Computed values

free-standing ZrO2 slab (parent phase: tetragonal P42/nmc, orientation: (100), cation layers: 8), 3.6 × 3.6 × 5.2 Å cell setting, -3% equibiaxial strain, adsorbate-free
functional: r2SCAN+rVV10
remark: not checked against measurements; the film left that phase as it relaxed, and what it became depends on the search
half the slab's total excess 2D stress along the 5.05 Å lattice vector (tensile positive): 3.86 N/m
excess stress per surface transverse to the 5.05 Å cell edge (positive values tensile): 14.48 N/m
magnitude of the shear component of the excess stress per face along the 5.05 Å axis: 0.02 N/m